Computed values

With GFN1-xTB (tight binding), we obtain for α-Ti [P63/mmc] (+1.5% shear strain between [11-20] and [1-100]) (remark: without LO-TO splitting) a top optical phonon of 303 cm⁻¹.
With SCAN+rVV10, we obtain for Hf2ZrGeO8 [C222] an energy of formation of -3.3 eV per atom.
Calculations on Zr₂CSb [P6₃/mmc, no. 194] with OFR2 yield an energy of formation of -0.9 eV per atom.
With r2SCAN, we obtain for Cs₄TlI₃Cl₂ [P1, no. 1] a mean distance from I to its nearest neighbour of 3.558 Å.
With rev-vdW-DF2, we obtain for lead telluride (PbTe) [P6₃/mmc, no. 194] ((11-20) plane strained biaxially by +2.4%) an energy relative to the unstrained cell of 8.208 meV/atom and a mean in-plane stress, positive in tension of 1.500 GPa.
With PBEsol, we obtain for Ba₂MgInAu₄Zn₄ [C2/m, no. 12] a calculated band gap of 0.0 eV.
With r2SCAN+D3(BJ), we obtain for AgCdI3 [C2/m] (remark: without LO-TO splitting) a top optical phonon of 149 cm⁻¹.
Calculations on intermetallic CaRhSn [P4/nmm, no. 129] with r2SCAN (remark: without LO-TO splitting) yield a top optical phonon of 206 cm⁻¹.